Simulation summary

When CaCu2Al in P63/mmc is calculated with DFT (r2SCAN), the net magnetization is 0.00 Bohr magnetons per atom. When CoRuB2 in Pmn21 is calculated with Meep, on r2SCAN, the polarization extinction ratio (PER) of the wire grid at 193 nm is 24.4 dB and the wire-grid transmittance T at λ = 193 nm is 29 %. When cubic Pt3CdO4 in Pm-3n is calculated with DFT (r2SCAN), the calculated band gap Eg is 0.00 eV. When PbSnO3 in R-3 is calculated with r2SCAN+rVV10, the incompressibility is 48 GPa. When orthorhombic TaIrCsO6 in Imma is calculated with DFT (r2SCAN), the incompressibility is 122 GPa. When trigonal In3Li2NaSe3S3 in P31m is calculated with DFT (r2SCAN), the ρ is 4.66 g/cm3, the decomposition energy ΔEd (compound minus competing phases) is 70 meV per atom and the cohesive energy is 3.34 eV atom⁻¹. We ran r2SCAN+rVV10 on the (100) surface of CsAgCdTeSe in Pnma and found that its specific surface energy is 0.38 J m⁻². When the (01-15) face of rhombohedral Zr5Sc4 in R-3m is calculated with DFT (r2SCAN), the specific surface energy is 1.55 J m⁻².